formula, space group, method, volume per atom [Å^3/atom]
Ir1 Pt1 W2, "Pmmm, orthorhombic", DFT-r2SCAN, 15.1
Cu1 Ni1 Y1, "P-6m2, hexagonal", DFT-r2SCAN, 17.6
Co5 Ni1 Te12, "C2/m, monoclinic", r2SCAN+rVV10, 23.1
shandite-type Pd3Tl2S2, -, DFT-r2SCAN, 20.2